DFT results

formula; space group; system; theory; result
AlVO4; C2/m, No. 12; -; r2SCAN meta-GGA; E_form -2.89 eV/atom
Pb6S5Te; P2/m, No. 10; selenium-on-tellurium substitution (Se_{Te}), 1 out of 4; SevenNet-0 (machine-learned potential); energy of substitution -0.45 eV
In2AlAs3; C222_1, No. 20; -; HSE06 hybrid DFT; calculated band gap 1.21 eV
B2AsP; P-4m2, No. 115; -; MACE-MPA-0+D3(BJ) (machine-learned potential); energy relative to the composition-weighted average of BP and BAs in their F-43m forms 6.630 meV/atom